HCN adsorbed on N-terminated ε-TaN(10-11) | rev-vdW-DF2 | shortest C-Ta distance (adsorbate C, surface Ta): 2.17 Å | shortest N-Ta distance (adsorbate N, surface Ta): 2.11 Å | intra-adsorbate C–H bond length: 1.11 Å | intra-adsorbate C–N bond length: 1.40 Å
ZnEt2 adsorbed on bare Ta(110), coverage 0.81 per nm², intact | rev-vdW-DF2 (remark: at best metastable, as a reacted form is lower in r2SCAN+rVV10) | shortest adsorbate–surface C–Ta distance: 2.27 Å